DFT results

Σ3 (111)[1-10] symmetric tilt grain boundary in fluorite CoSi2, uniaxial tension normal to the boundary at 0 K, in-plane lattice fixed, 30-site bicrystal, narrowest width 3.8 Å, boundary spacing 15 Å, 450 eV plane-wave cutoff, strain relative to the clean bicrystal's length by r2SCAN (remark: a lower structure of the boundary may exist; the cell has a further fault beside this boundary; not fully relaxed) → radius of the largest void, to the nearest nucleus (at 15% strain) 2.2 Å, largest lateral slip between neighbouring atoms (at 15% strain) 0.3 Å